DFT results

* a-SiO₂ with a surface OH coverage of 4.1 per nm², MoCl5 adsorbed on a full inhibitor layer of (dimethylamino)trimethylsilane (bound by SiMe3(NMe2) + H* → SiC3H9* + C2H7N; 2.8 per nm²), less one molecule per cell,, lateral cell area 1.45 nm², under 10 Pa of gas: transition-state theory on optB88-vdW//r2SCAN+rVV10 (remark: not checked against measurements; one patch of a glass that a learned potential made; the slab has a lower form; with estimated vibrations) log10 of the equilibrium fractional coverage by the intact molecule at 400 °C, ignoring reactions -7.1